Simulation summary

compound	symmetry	case	method	result
Pb3Sn3S4Se2	P3m1, no. 156	-	MACE-MPA-0 (machine-learned potential)	heat of formation -0.48 eV per atom
MgIn3	Pm-3m	-	DFT-PBEsol	DOS within ~0.4 eV of EF 0.400 states/eV per atom; polycrystalline shear modulus in the Voigt-Reuss-Hill approximation 7.81 GPa; Young's modulus (Voigt–Reuss–Hill average) 22.15 GPa; elastic stiffness c11 58.36 GPa; elastic stiffness c12 38.48 GPa; elastic stiffness c44 6.64 GPa
MoCo3Si4	R3, no. 146	+3% (10-10) biaxial strain	DFT-r2SCAN	average of the two in-plane principal stresses (tension taken as positive) 9.842 GPa
Ti3NbCo4	R-3m, no. 166	-	PET-OMat-S (machine-learned potential)	elastic stiffness c44 28.43 GPa; ν_VRH 0.395; vL (polycrystal) 5.491 km/s; transverse acoustic velocity vT in polycrystalline form 2.284 km/s; elastic-constant Debye temperature TD 323.1 K
FeCo4Ni3	Pmm2	-	BLYP	DOS within ~0.2 eV of EF 1.031 states/eV per atom; spin polarisation in the vicinity of the Fermi level -70.58 %; largest single-site spin moment (m_max) 2.524 μB
Fe2CoPt3	Cmmm, no. 65	-	DFT-r2SCAN	net magnetization 1.58 Bohr magnetons per atom
LaFe2Ga	P63/mmc, no. 194	-	DFT-PBEsol	lowest optical-branch frequency at the BZ center (negative for an imaginary mode) 33.87 1/cm
LiGa6Al	P4/mmm, no. 123	at p = 10 GPa	DFT-PBEsol	bulk modulus 102 GPa